Computed values

Q: What does rev-vdW-DF2 give for Si2H6 on Cu(111) (remark: this method missed its lab check; an adsorbate has partly split)?
A: The adsorption energy E_ads (negative = bound) is -0.98 eV and the E_f (vs. SiH4(g), H2(g)) is -0.87 eV.

Task: estimate the rev-vdW-DF2 result for Cl_ad on the Si/Ti-terminated (0001) facet of Ti5Si3 (remark: this method missed its lab check; the program warned about an electronic state).
Answer: adsorption energy E_ads (negative = bound) -5.11 eV and E_f (vs. HCl(g), H2(g)) -2.83 eV

Q: What does r2SCAN+rVV10 give for HCOOH adsorbed on amorphous Al2O3 with 7.2 OH per nm² (coverage 0.90 per nm², intact) (remark: not checked against measurements; one small patch, and a learned potential made the glass; the surface is metastable, as it has a lower form; at best metastable, as a reacted form is lower in r2SCAN+rVV10)?
A: The adsorption energy (negative if bound) is -1.29 eV.

Task: estimate the rev-vdW-DF2 result for Al(CH3)ClI adsorbed on Al-terminated Al3Ta(110) (remark: this method missed its lab check).
Answer: adsorption energy E_ads (negative = bound) -2.10 eV and ΔE_form, energy zero set by solid Al and CH4, HCl, HI and H2 gases -3.51 eV

Q: What does r2SCAN+rVV10 give for RuCp2 adsorbed on bare Ir(111) (coverage 0.98 per nm², intact) (remark: this method missed its lab check; partly dissociated, with a bond stretched by over 18%; at best metastable, as a reacted form is lower in r2SCAN+rVV10)?
A: The adsorption energy (negative if bound) is -1.61 eV.

Task: estimate the rev-vdW-DF2//r2SCAN+rVV10 result for BuPO3H2 adsorbed on amorphous SiO2 with 4.1 OH per nm² (coverage 0.69 per nm², intact) (remark: the same calculation in r2SCAN+rVV10 missed its lab check; one small patch, and a learned potential made the glass; the surface is metastable, as it has a lower form).
Answer: adsorption energy (negative if bound) -1.51 eV

Task: estimate the ωB97M-V//r2SCAN+rVV10 result for PCl3 adsorbed on β-Si3N4(0001) with 6.0 NH2 and 6.0 NH per nm² (coverage 0.67 per nm², intact) (remark: not checked against measurements).
Answer: adsorption energy (negative if bound) -0.82 eV

Q: What does r2SCAN+rVV10 give for HCOOH adsorbed on a free monolayer of MoS2, with one top S in 16 missing (coverage 0.72 per nm², intact) (remark: not checked against measurements)?
A: The adsorption energy (negative if bound) is -0.34 eV.